First-principles data

GaAl3N4 (P21), Si substituting for Ga, 1 in 4; DFT (LDA) (remark: doubtful: it includes the strain energy of another functional's geometry); substitution energy 1.1 eV
pyrite-type palladium pernitride (Pa-3), Pd-site Co (Co_Pd), site fraction 1/16; r²SCAN+rVV10 (remark: doubtful); substitution energy -0.2 eV
orthorhombic CsCaI3 (cesium calcium iodide) (Cmcm), I-site Se (Se_I) (5-fold site), site fraction 1/18; DFT (r2SCAN); substitution energy 2.0 eV
tetragonal Hf3Ge2 (P4/mbm), Hf-site Sr (Sr_Hf) (4-fold site), site fraction 1/18; r²SCAN+SOC (remark: doubtful: it includes the strain energy of another functional's geometry); substitution energy 3.1 eV
tetragonal Sr2Pt4Ga3Sn (P-4m2), Sn-site Cd (Cd_Sn), site fraction 1/4; MACE-MPA-0 (machine-learned potential); substitution energy 0.5 eV
ringwoodite (magnesium orthosilicate), Mg-site Pt (Pt_Mg), site fraction 1/16; SCAN (remark: doubtful: it includes the strain energy of another functional's geometry); substitution energy 7.8 eV
NbAgGa2 (P4/mmm), Al substituting for Ga, 1 in 16; DFT (r2SCAN); substitution energy -0.2 eV
tetragonal LuBi2O4At (P4/mmm), Bi-site Sn (Sn_Bi), site fraction 1/8; hybrid DFT (HSE06) (remark: doubtful: it includes the strain energy of another functional's geometry); substitution energy 0.7 eV
monoclinic Cu3In (C2/m), In-site Ga (Ga_In), site fraction 1/8; DFT (LDA) (remark: doubtful: it includes the strain energy of another functional's geometry); substitution energy -0.5 eV
CaMgAl (P-62m), In substituting for Al (next to 6 Ca and 3 Mg), 1 in 9; hybrid DFT (HSE06); substitution energy -0.6 eV
orthorhombic Zr4BN2 (Cmcm), N-site C (C_N), site fraction 1/12; DFT-PBEsol; substitution energy 2.1 eV
AuAg3 (I4/mmm), Cu substituting for Au, 1 in 8; hybrid DFT (HSE06); substitution energy 0.4 eV
alpha-Ta2C (P-3m1), Al substituting for Ta, 1 in 18; OFR2 (remark: doubtful: it includes the strain energy of another functional's geometry); substitution energy 1.7 eV
δ′-dititanium nitride, Ti-site Y (Y_Ti), site fraction 1/20; PET-MAD-S 1.6 (machine-learned potential); substitution energy 1.7 eV
trigonal Ag5Pb2O6 (P-31m), O-site N (N_O), site fraction 1/12; MACE-MPA-0 (machine-learned potential); substitution energy 3.3 eV
palmierite-type Ba3Nb2O8, Nb-site Bi (Bi_Nb), site fraction 1/4; BLYP (remark: doubtful: it includes the strain energy of another functional's geometry); substitution energy 8.0 eV
monoclinic BaYMnS4 (P21/m), Ba-site Cs (Cs_Ba), site fraction 1/4; hybrid DFT (HSE06) (remark: doubtful: it includes the strain energy of another functional's geometry); substitution energy 3.5 eV
eta2-AlCu, Cu-site Ni (Ni_Cu) (site 2 of 3), site fraction 1/15; PET-OMat-S (machine-learned potential); substitution energy -1.0 eV
rhombohedral Zr2ZnN (R-3m), Zr-site Ti (Ti_Zr), site fraction 1/14; PET-MAD-S 1.6 (machine-learned potential); substitution energy -0.1 eV
FePtPdNi5 (P4/mmm), Co substituting for Ni (next to 4 Fe and 8 Ni), 1 in 20; PET-OMat-S (machine-learned potential); substitution energy 0.1 eV
Ca2AuGa (Fm-3m), Al substituting for Ga, 1 in 8; DFT-PBEsol; substitution energy 0.6 eV
Co3Si (P63/mmc), Hf substituting for Co, 1 in 18; DFT-PBEsol; substitution energy 0.2 eV
Ti3Cu4 (I4/mmm), Mg substituting for Ti (10-fold site), 1 in 15; DFT (r2SCAN); substitution energy 0.4 eV
trigonal ZrSiC2 (P3m1), Zr-site Ta (Ta_Zr), site fraction 1/9; PET-OMAD-S+D3(BJ) (machine-learned potential); substitution energy -0.2 eV
monoclinic Cd3SeTe2 (Cm), Te-site Sb (Sb_Te) (site 3 of 4), site fraction 1/12; r²SCAN+D3(BJ)-ATM; substitution energy 1.8 eV
rhombohedral Ti2Co3Ni (R-3m), Ti-site Mo (Mo_Ti), site fraction 1/8; DFT (r2SCAN); substitution energy -1.2 eV
orthorhombic Na3NbS2Se2 (Fmm2), Se-site P (P_Se), site fraction 1/8; DFT (r2SCAN) (remark: doubtful: it includes the strain energy of another functional's geometry); substitution energy 2.8 eV
cubic Ca4Ir (Pm-3m), Ir-site Co (Co_Ir), site fraction 1/8; r²SCAN+rVV10 (remark: doubtful: it includes the strain energy of another functional's geometry); substitution energy 2.0 eV
orthorhombic Ti2Si3 (Fmmm), Ti-site vanadium (11-fold site), site fraction 1/12; hybrid DFT (HSE06) (remark: doubtful: it includes the strain energy of another functional's geometry); substitution energy 1.2 eV
anti-bixbyite zinc nitride, Zn-site Li (Li_Zn), site fraction 1/24; DFT (r2SCAN); substitution energy -0.4 eV
D022 tantalum trialuminide (I4/mmm), Al-site Mg (Mg_Al) (site 1 of 2), site fraction 1/27; hybrid DFT (HSE06); substitution energy 0.9 eV
La5Ru3Al2 (I213), Ir substituting for Ru, 1 in 12; DFT (r2SCAN); substitution energy -1.0 eV